Relaxed structures from a DFT study of the gas-phase protolysis ZrCl4 + PH3 → Zr(PH2)Cl3 + HCl

They can include metastable forms and fragments. Learned potentials proposed many of the starting structures.

A free molecule (3 Cl, 2 H, 1 P and 1 Zr atoms, singlet), relaxed in ωB97X-D3(BJ):
7
pbc="F F F"
Zr -0.055 -0.718 0.379
Cl -2.104 -1.101 1.385
Cl 0.11 -1.753 -1.694
Cl 1.749 -1.207 1.745
P 0.047 1.783 0.024
H -0.903 1.527 -1.014
H 1.155 1.47 -0.824
